Computed values

1. Y3AlSe2, (001) film, about 13 Å thick (on the ordered crystal's own axes), with Lu for the outermost Y: optPBE-vdW WF 3.28 eV
2. Hf$_{3}$ZrSeTe$_{7}$, Bi on the Hf site (site 1 of 3) in a sheet, 1 in 12: r2SCAN+rVV10 (remark: doubtful) WF 5.24 eV
3. Ge$_{3}$SiC$_{4}$ [Cm], (010) surface plane, 9.8 Å film: DFT-LDA WF 4.93 eV
4. Ti$_{3}$Nb$_{2}$Ru$_{5}$ [P4/mmm], (110) surface plane, 8.7 Å film: SOGGA WF 4.46 eV
5. AuInSn [F$\bar{4}$3m], (110) surface plane, 4.7 Å film: SCAN+rVV10 WF 4.43 eV
6. Mg$_{5}$In [Amm2], (100) surface plane, 8.1 Å film: r²SCAN WF 3.49 eV
7. ZrTiSi [P4/nmm], (100) surface plane, 5.6 Å film: BEEF-vdW WF 3.96 eV
8. Pd$_{2}$NiSn$_{4}$ [R$\bar{3}$m], (10$\bar{1}$1) surface plane, 7.2 Å film: HSE WF 4.34 eV
9. BaSr3Pd [Cmc21], (110) surface, 22.2 Å film: WC WF 1.03 eV
10. B2 Co2 Pr1 [I4/mmm, #139], (101)-oriented surface, 6.6 Å film: GGA-PBEsol WF 4.43 eV
11. V$_{3}$Ru$_{4}$Zn [R$\bar{3}$m], (11$\bar{2}$0) surface plane, 10.5 Å film: HSE WF 4.87 eV
12. MgGa$_{2}$, (0001)-cut slab, about 10 Å thick: GGA-PBEsol WF 4.41 eV
13. HfRhPtIn [I-4m2], (100) surface, 8.4 Å film: HSEsol+SOC WF 4.41 eV
14. TaSn, (001)-cut slab, about 11 Å thick, with Ge for the outermost Sn: HSE WF 4.05 eV
15. Ag$_{2}$Zn$_{3}$Ga$_{2}$ [C2/m], (001) surface plane, 6.5 Å film: GGA-PBEsol WF 4.60 eV
16. Y4AsTe3 [I4/mmm], (100) surface, 15.0 Å film: rev-vdW-DF2 WF 3.27 eV
17. VCr$_{3}$ [Cmcm], (001) surface plane, 8.1 Å film: HSE WF 4.93 eV
18. Ti$_{3}$Mo$_{2}$Zn [P4/mmm], (101) surface plane, 9.0 Å film: r²SCAN WF 3.35 eV
19. HfPt3Se8, Fe substituting for Pt (site 2 of 2) in a sheet, 1 in 9: SOGGA WF 5.10 eV
20. TiTa$_{6}$Nb$_{2}$ [P$\bar{3}$m1], (10$\bar{1}$0) surface plane, 8.0 Å film: GGA-PBEsol WF 4.03 eV
21. HgBi$_{2}$ [P$\bar{3}$m1], (10$\bar{1}$0) surface plane, 3.9 Å film: r²SCAN WF 4.29 eV
22. Y$_{3}$Ni$_{2}$Zn [P4/mmm], (101) surface plane, 12.9 Å film: MS0 WF 3.43 eV
23. NaCl-type neptunium mononitride, (001) surface plane, 4.8 Å film: DFT-LDA WF 3.19 eV
24. WPd$_{4}$, (001)-cut slab, about 8 Å thick: GGA-PBEsol WF 5.00 eV
25. SbTeCl [P3m1], two-dimensional crystal, 3 layers: r2SCAN+D3(BJ) (remark: doubtful) WF 6.92 eV
26. YScMn$_{2}$CSi$_{2}$ [Cm], (010) surface plane, 3.7 Å film: optB88-vdW WF 3.66 eV
27. GaGeSb [R$\bar{3}$m], (11$\bar{2}$0) surface plane, 8.4 Å film: r²SCAN WF 4.63 eV
28. Zr$_{5}$Ru [C2/m], (100) surface plane, 5.1 Å film: r2SCAN+SOC WF 3.53 eV
29. AuSb$_{2}$S$_{2}$ [P2$_{1}$/m], two-dimensional crystal, 2 layers: rVV10 (remark: doubtful) WF 5.33 eV
30. NbNiAs [Pnma], (001) surface plane, 3.6 Å film: r²SCAN WF 3.90 eV
31. V2Ir3Al [P4/mmm], (110) surface, 7.9 Å film: r2SCAN+SOC WF 4.89 eV
32. Ti$_{2}$VSn [P4/mmm], (110) surface plane, 11.7 Å film: GGA-PBEsol WF 4.53 eV